Computed values

| crystal | space group | system | method | remark | energy relative to the P3m1 ordering with 33% unlike pairs [meV/atom] |
|---|---|---|---|---|---|
| InGaAlP3 | P3m1 | P3m1 configuration, 0% heteroatomic pairs | DFT (PBE) | - | -0.703 |
| ordered Ga0.5Al0.5N | P3m1 | P3m1 configuration, 17% heteroatomic pairs | WC | doubtful: it includes the strain energy of another functional's geometry | -1.240 |
| CuPt-ordered GaP0.5As0.5 | R3m | - | PBE+D3(BJ) | doubtful: it includes the strain energy of another functional's geometry | 0.057 |
| ordered Mg0.5Zn0.5O | P3m1 | P3m1 configuration, 50% heteroatomic pairs | SevenNet-l3i5+D3(BJ) (machine-learned potential) | - | -2.113 |
| Ga2AlN3 | P3m1 | P3m1 order with 17% unlike pairs | DFT (PBE) | doubtful: it includes the strain energy of another functional's geometry | -0.850 |
| SnSiGe2 | P3m1 | P3m1 order with 17% unlike pairs | hybrid DFT (HSE06) | doubtful: it includes the strain energy of another functional's geometry | -1.072 |